Computed values

- ScF3(100) at its fivefold site, reaction Sc* + 3 F* + PEt3(g) → Sc vacancy + ScF3(PEt3)(g) at a top Sc atom (originally bonded to 5 F), 1.62 nm^2 surface supercell: HSE06-D3(BJ)//r2SCAN+rVV10 (remark: not checked against measurements; includes a rearrangement of the surface; the vacancy's form may be peculiar to r2SCAN+rVV10) energy change of the overall reaction per etched atom 4.32 eV
- amorphous Ga-Zn oxide (Ga:Zn = 5:1), O atom (bonded to 3 Ga; 2.05 Å from the defect) at interstitial H (charge +1; as a hydroxyl; nearest metals Ga at 2.3 Å, Ga at 2.4 Å, Ga at 2.7 Å, Ga at 2.9 Å and Ga at 3.1 Å): r²SCAN (remark: not checked against measurements; a learned potential made the glass; without the cell's charged background, about 0.2 eV higher per unit of positive charge; with the core hole its sign may differ) O 1s BE shift (initial state only) vs. mean O BE of the defect-free film 0.25 eV, initial-state O 1s core-level shift (CLS) from the same atom's binding energy in the pristine structure 0.18 eV
- clean α-quartz SiO2(0001) terminated with Si–O–Si bridges, reaction AlMe3 → AlMe2* + Me* (dissociative adsorption), slab area 1.44 nm² per cell: r2SCAN+rVV10 (remark: another bond may react more easily; may be largely strain) length of the newly formed Al–O bond in the product 1.99 Å, length of the newly formed C–Si bond in the product 1.84 Å
- A-lanthanum oxide, Ni-on-La substitution (Ni_La), net magnetization 2 μB (q = -1), 1 μB (q = -2), metastable geometry for q = -2: HISS (remark: it has rearranged away from the named sites; one vibration describes it poorly; such values missed their lab check) Huang–Rhys factor S for relaxation in charge state -1 from the geometry of charge state -2 44, ħΩ (charge -1, -1/-2 configuration coordinate) 31 meV, Huang–Rhys factor S for relaxation in charge state -2 from the geometry of charge state -1 83, ħΩ (charge -2, -1/-2 configuration coordinate) 18 meV
- CdF2 (111), reaction Cd* + 2 F* + NH3(g) → Cd vacancy + CdF2(NH3)(g) at a top Cd atom (originally bonded to 7 F), 1.50 nm^2 surface supercell: HSE06-D3(BJ)//r2SCAN+rVV10 (remark: not checked against measurements) energy change of the overall reaction per etched atom 3.44 eV
- the reaction H2* → 2 H* on Rh(111) precovered with 2.5 (MeCp) per nm², 1.57 nm² cell: harmonic transition-state theory on r2SCAN+rVV10//rev-vdW-DF2 (remark: the same calculation in rev-vdW-DF2 missed its lab check on clean surfaces' barriers; no saddle, as the path falls straight to the products; the slab's lower magnetic state isn't used) lg(k_rev/s⁻¹) at 300 °C, site-normalised, unit coverages 6.7
- an adlayer of atomic Cl on Al-terminated NiAl(100), 1.0 nm² cell: optB88-vdW//rev-vdW-DF2 (remark: not checked against measurements) average formation energy per adsorbate at a coverage of 1.0 nm⁻², relative to gas-phase Cl2 -2.95 eV, average formation energy per adsorbate at a coverage of 3.0 nm⁻², relative to gas-phase Cl2 -2.95 eV, average formation energy per adsorbate at a coverage of 5.0 nm⁻², relative to gas-phase Cl2 -2.92 eV, average formation energy per adsorbate at a coverage of 7.0 nm⁻², relative to gas-phase Cl2 -2.86 eV, average formation energy per adsorbate at a coverage of 8.0 nm⁻², relative to gas-phase Cl2 -2.83 eV, average formation energy per adsorbate at a coverage of 9.0 nm⁻², relative to gas-phase Cl2 -2.79 eV
- θ-Al2O3 in C2/m, Ga on Al's site next to a vacancy of Al, charge -2, spin 1/2, on the Al site with 4 O at a mean 1.77 Å and the Al site with 4 O at a mean 1.77 Å, about C1 symmetry, nucleus: Al with 6 O at 1.84 to 2.05 Å, 1.89 Å from the atom with the most spin: PBEsol on HSE06 geometries (remark: the isotropic part lacks core polarization) a_iso(²⁷Al) -23.0 MHz, b(²⁷Al) = (A∥ − A_iso)/2 0.96 MHz
- monoclinic hafnium oxide in P21/c, monoclinic, Ti-Lu pair (Ti_Hf–Lu_Hf), charge 0, spin 1/2, about C1 symmetry, nucleus: O with 3 Hf at 2.04 to 2.15 Å, 2.74 Å from the atom with the most spin: r2SCAN on HSE06 geometries (remark: in a test radical the isotropic part was over 25% off the all-electron value) isotropic part of the ¹⁷O hyperfine tensor -9.22 MHz, ¹⁷O anisotropic hfi parameter (A∥ − a)/2 -8.69 MHz
- splitting of adsorbed SiHCl3 into adsorbed SiHCl2 and one chlorine adatom on Si-terminated TaSi2(10-12) with silicon predeposited at an areal density of 11.8 atoms/nm², cell cross-section 1.53 nm^2: harmonic transition-state theory on rev-vdW-DF2 (remark: this method missed its lab check on clean surfaces' barriers) log10(kf/s⁻¹) at 200 °C 6.1, log10(kf/s⁻¹) at 300 °C 7.2, log10(kf/s⁻¹) at 400 °C 7.9, lg(k_rev/s⁻¹) at 300 °C, site-normalised, unit coverages -1.9, log10 of the reaction probability per gas-surface collision at 300 °C -4.8
- Ti in P63/mmc, free-standing 1.27 nm thick (10-10) film, 10 atomic layers, both faces Ti-terminated and cut 0.85 Å above the next layer: PBEsol on rescaled r2SCAN geometries (remark: not checked against measurements) E − E_bulk per atom at 0 K 0.369 eV/atom, energy relative to bulk, normalised to the nominal surface area (T = 0 K) 2.22 J m⁻²
- the reaction Ir(C2H4)2(acac)* → Ir(CH3C(O)CC(CH3)O)(C2H4)2* + H* on Ir(211) precovered with 6.6 CH3 per nm², 1.82 nm² cell, acac: acetylacetonate: harmonic transition-state theory on RPBE//rev-vdW-DF2 (remark: the barrier may be far too high, as the path may not begin at the reactant's lowest pose; DFT didn't follow the whole path; may be too fast, as any rise to the separated fragments isn't counted) log10(sr) at 300 °C, with sr the reactive sticking coefficient without blocking by the layer -45.6